crystal & space group & system & method & remark & result \\
\hline
HfZrO₄ & Cmmm & Si_Zr center & DD-RSH-CAM & - & FWHM at room temperature of the luminescence from electron capture by a centre of charge +1 0.79 eV \\
the gas-phase protolysis MoCl4 + CH3OH → Mo(CH3O)Cl3 + HCl & - & - & transition-state theory with Eckart tunneling on PW6B95-D3(BJ)//ωB97X-D3(BJ) & the same calculation in ωB97M-V missed its lab check on rates & log10 k at 100 °C (high-pressure limit, k in cm³ molecule⁻¹ s⁻¹) -14.7; log10 k at 200 °C (high-pressure limit, k in cm³ molecule⁻¹ s⁻¹) -14.4; log10 k at 300 °C (high-pressure limit, k in cm³ molecule⁻¹ s⁻¹) -14.2; log10 k at 400 °C (high-pressure limit, k in cm³ molecule⁻¹ s⁻¹) -14.0 \\
clean Cu(111) & - & reaction imidazole → C3H3N2* + H* (by C-H scission), 0.88 nm² slab cell, gas phase at 10 Pa & transition-state theory on rev-vdW-DF2//r2SCAN+rVV10 & this method missed its lab check on sticking probabilities & Arrhenius activation energy referenced to the adsorbed state at 250 °C 1.01 eV; decadic logarithm of the rate coefficient in s⁻¹ for reaction out of the adsorbed state at 250 °C 2.7; common logarithm of the rate coefficient for the reverse process (per second) at 250 °C 4.4; lg of the reactive collision probability at the surface at 250 °C -7.0 \\
non-crystalline In–Ga–Zn oxide with [In]:[Ga]:[Zn] = 2:1:1 & - & In atom (neighbours O at 2.08, 2.12, 2.12, 2.18 and 2.26 Å; nearest metal In at 3.17 Å; 6.64 Å from the defect) at an O vacancy holding one H (charge 0; as H on metal; the missing O was bonded to 3 In and 1 Ga; nearest metals In at 1.8 Å, In at 2.4 Å, Ga at 2.5 Å, In at 3.5 Å and In at 3.6 Å) & LAK on r2SCAN geometries & a learned potential made the glass; this form is never the stable one in HSE06 & s-projected atomic spin population (PAW sphere) 0.004 electrons; l = 1 projected spin population in the atom's PAW augmentation sphere 0.002 electrons; d spin density integrated over the atom's PAW sphere 0.001 electrons \\
Si₂Cl₆ on pristine cubic (bixbyite) Y₂O₃(111) & - & coverage 0.52 per nm², reacted: split into Si2Cl4 (on O) and 2 × Cl (on Y), 2 Si-Cl bonds opened & HSE06-D3//r2SCAN+rVV10 & not checked against measurements; other products may be lower & adsorption energy with surface reaction, referenced to the gas-phase molecule (exothermic negative) -7.78 eV \\
ZrO₂ in the tetragonal P42/nmc phase with 18.8% tin substitution on the cation sublattice & - & σ = 0, single SQS configuration, Zr₂₆Sn₆O₆₄ & PBEsol & the same calculation in r2SCAN+rVV10 missed its lab check & tr(ε^S)/3 (static, relative) 66.1; lowest eigenvalue of the clamped static dielectric tensor 20.4; intermediate principal static dielectric constant (strain-clamped) 83.4; maximum principal static dielectric constant, strain-clamped 94.4 \\
alpha-Fe & - & Sb_Fe center & PBEsol & the same calculation in RPBE missed its lab check & defect relaxation volume 9.0 Å^3; biaxial strain coefficient of the formation energy, (110) plane, tensile strain positive -156 meV/%; slope of defect formation energy vs. axial tensile strain, uniaxial stress in the [100] direction -38 meV/% \\
GaN (P63mc) with Zn on 2.78% of the Ga sites (1.2×10²¹ cm⁻³) & - & periodic array of neutral dopants, at the undoped r2SCAN lattice, site symmetry 3m & r2SCAN & not checked against measurements & mean bond distance between the zinc atom and its first neighbours 2.008 Å; shortest Zn nearest-neighbor distance 2.000 Å; d_max(Zn–NN) 2.011 Å; deviation of the zinc position from the ideal site 0.02 Å; average nearest-neighbor distance of the replaced atom in the undoped crystal 1.948 Å \\
CoSi₂ & Fm3̄m & complex of one Co atom on an Si site and one Si vacancy & RPBE & the same calculation in r2SCAN missed its lab check on diffusion in compounds; its lowest form is 2 × Si vacancy plus Co interstitial; a lower path may exist & barrier height for migration 1.76 eV; diffusion activation energy Q, E_f + Em, stoichiometric composition at 300 °C 5.65 eV; transition-state energy referenced to the unreconstructed defect 1.43 eV \\
adsorbate-free amorphous HfO₂ & - & etch step *HfCl + *O + HCl(g) → *HfCl-Cl + *O-H (HCl splitting its H-Cl bond; once the site has reacted with 1 HCl), 1.19 nm² surface cell & r2SCAN+rVV10 & not checked against measurements; one patch of a glass that a learned potential made & adsorption energy before reaction (negative if bound) -0.62 eV \\
free-standing (101) slab of tetragonal (P42/nmc) ZrO₂ with 5 cation layers & - & hkl in the 3.6 × 3.6 × 5.2 Å cell setting, 3 NH₃/45 Å² adsorbed on each face & LDA on r2SCAN+rVV10 geometries & not checked against measurements; it may have no barrier to the lower form; only metastable & specific surface energy (mean of both faces, relative to the crystal and free NH3 at 0 K) 0.15 J/m²; energy with respect to the bulk monoclinic (P21/c) phase and isolated NH₃ at 0 K 98.5 meV per cation; ΔE_ads per NH₃ vs. the bare slab (exothermic if negative) -1.189 eV \\
sphalerite ZnSe & - & Hf_Zn center & DD-RSH-CAM & - & luminescence band width at room temperature for capture of a hole by the defect with charge +1 0.32 eV \\
Si at the coincidence interface between Ir(111) and bilayer graphene & - & one solute atom per 0.83 nm², matched at 13:16 surface cells, rotated by 13.9°, graphene strained by -0.5% and -0.5% & RPBE+D4 & the same calculation in r2SCAN missed its lab check; an idealized interface, with no sites tried inside the graphene & Rice–Wang ΔW_sep per solute atom (solute on the graphene fracture surface, < 0 if embrittling) 5.53 eV \\
hydrolytic Si–N scission mediated by aqueous H₃PO₄ in a Si(NH₂)F₂-NH₂ cluster representing silicon nitride & - & 3 added explicit waters, c(etchant) = 1 mol/L, along the associative path & ωB97M-V/SMD//B3LYP-D4 & this method missed its lab check; ωB97M-V's Si-N barriers are far below those from measured etch rates & gas-phase electronic contribution to ΔG‡ at 25 °C 97.5 kJ/mol; implicit solvation term in ΔG‡ (25 °C) -18.1 kJ/mol; zero-point correction to the Gibbs free energy barrier at 25 °C -11.4 kJ/mol; thermal enthalpy term ΔH‡_therm of the Gibbs energy of activation at 25 °C 3.1 kJ/mol; entropy term (-TΔS) of the free energy barrier at 25 °C -8.9 kJ/mol \\
a-Al₂O₃ with an OH site density of 7.2 sites/nm² & - & 2,2,6,6-tetramethyl-3,5-heptanedione (enol) adsorbed, 2.22 nm² supercell & ωB97M-V//r2SCAN+rVV10 & not checked against measurements; one patch of a glass that a learned potential made; the slab has a lower form & adsorption energy of the intact molecule, negative when bound -1.59 eV \\
CH₂CC* dissociation into CH₂* and C2* on Mo(111) & - & - & r2SCAN+rVV10//rev-vdW-DF2 & not checked against measurements & surface reaction energy ΔE, each adsorbate in its own cell -0.10 eV \\
transition state in the aqueous cleavage of the Si-Si bond of SiH2(SiH3)-SiH3 (a cluster model of silicon) by HF with H3O⁺ & - & 3 further explicit waters, etchant at 1 mol/L, its parts already together, direct path with no adduct; at this point: Si-F forms, Si-Si breaks and 3 H transfers & ωB97M-V/SMD//B3LYP-D4 & - & Wiberg bond index of the Si–Si bond to the leaving group 0.30; central Si atomic charge (IAO) 0.77 e; leaving-silicon IAO charge -0.07 e; Wiberg bond index of the forming Si–F bond 0.48 \\
electron-induced dipolar dissociation of gaseous ZrCl(NH₂) into ZrCl⁺ and NH₂⁻ & - & - & PBE0-D3(BJ)//ωB97X-D3(BJ) & not checked against measurements; a ground state's spin is unsure & thermodynamic energy threshold E_thr at 0 K 10.43 eV \\
amorphous Al₂O₃/amorphous InGaZnO₄ heterostructure & - & O atom (bonded to 3 Al at 1.75 to 2.02 Å; 2.8 Å from the defect's centre; 3.1 Å into the amorphous Al2O3 from the interface) at an O vacancy (charge 0; 2.0 Å into the amorphous Al2O3 from the interface) in a stack & PBEsol ΔSCF on HSE06 geometries & atoms' shifts narrowly missed their lab check; one small model of the interface; includes a wider rearrangement of the stack; the band offset between the layers probably has the wrong sign & O 1s binding energy shift arising from final-state effects, relative to the average line inside the amorphous InGaZnO₄ in the absence of the defect 1.13 eV \\
α-cristobalite SiO₂(101) with 4.9 single Si-OH groups per nm² & - & reaction O-Zr(NMe2)3* + NH3 → O-Zr(NH2)(NMe2)2* + HNMe2 (co-reactant's ligand exchange; following O-H* + Zr(NMe2)4 → O-Zr(NMe2)3* + HNMe2; the grafted Zr is bonded to one O and one OH of the surface), 1.63 nm² surface cell & transition-state theory on r2SCAN+rVV10 & this method missed its lab check on barriers; a barrierless path may exist; a lower path may exist & log10[k(300 °C)/s⁻¹], starting from the adsorbed state 3.5; log10[k(400 °C)/s⁻¹], starting from the adsorbed state 4.8 \\
CaSi₂ & R3̄m & V_Ca-V_Si divacancy & RPBE + transition-state theory with r2SCAN vibrations & the same calculation in r2SCAN missed its lab check on diffusion in compounds; a lower path may exist & log₁₀ of the defect's own diffusivity parallel to c (cm²/s, not multiplied by defect concentration) at 300 °C -24.0 \\
polar o-HfO₂ co-doped on the cation sublattice with Sc (12.5%) and Ta (12.5%) & - & zero stress, single Hf₂₄Sc₄Ta₄O₆₄ SQS, single domain, axis 1 ∥ long axis, axis 3 ∥ P (fluorite reference) & r2SCAN+rVV10 & not checked against measurements & stiffness coefficient C11 389 GPa; stiffness coefficient C22 408 GPa; stiffness coefficient C33 398 GPa; stiffness coefficient C23 130 GPa; stiffness coefficient C13 109 GPa; stiffness coefficient C12 147 GPa \\
w-AlN & - & V_Al center, charge -1, spin 1, about Cs symmetry, nucleus: Al with 4 N at 1.87 to 1.90 Å, 1.87 Å from the atom with the most spin & HSE06 & - & aluminum-27 nuclear quadrupole coupling eQV_zz/h 3.85 MHz; η_EFG 0.15; spin density integrated over the atom's Voronoi cell 0.001 electrons; s-projected spin magnetization within the atom's PAW sphere -0.003 electrons; local p-channel spin population (PAW-sphere projection) -0.005 electrons; d-projected spin magnetization within the atom's PAW sphere 0.004 electrons \\
(40-43) twin boundary in WC-type WC & - & - & r2SCAN + Landauer transport & this method missed its lab check on pure metals' clean boundaries & AR 5.25 fΩ m²; mean electron reflectance 59.0 %; G/A (Landauer) 0.1123 ×10¹⁵ S/m² \\